Simulation summary

We ran r2SCAN+rVV10 on La,Nb-codoped polar orthorhombic HfO2 (Pca2₁) with 6.25% La and 6.25% Nb on the cation sites (stress-free, one Hf28La2Nb2O64 SQS, most favourable unconstrained ferroelectric reversal path identified in a cell of 32 f.u.) (remark: not checked against measurements) and found that its switching barrier is 43.5 meV per formula unit.